Simulation summary

With rev-vdW-DF2, we obtain for AlH(CH3)2 adsorbed on Al-terminated RuAl(100) precovered with 1.9 dmbd per nm² (1.61 nm² cell, dmbd: 2,3-dimethylbutadiene) a minimum Al-Al bond length between adsorbate and surface of 2.59 Å, a d(Al_ads–Ru_surf), shortest of 2.68 Å, a d(C_ads–Al_surf), shortest of 2.34 Å, a d(H_ads–Al_surf), shortest of 1.76 Å, a length of the longest Al-C bond within the adsorbed species of 2.07 Å and a r(Al–H) within the adsorbate of 1.72 Å. Calculations on Al(N(CH3)2)3 adsorbed on Al-terminated θ-CuAl2(001) precovered with 3.8 N(CH3)2 per nm² (periodic surface cell of 1.83 square nanometres) with rev-vdW-DF2 (remark: the surface itself rearranges; the layer rearranges into a higher form than its reference, and a lower one may exist) yield a minimum Al-Al bond length between adsorbate and surface of 2.59 Å, a d(N_ads–Al_surf), shortest of 2.03 Å, a length of the longest Al-N bond within the adsorbed species of 1.95 Å and a length of the longest C-N bond within the adsorbed species of 1.48 Å.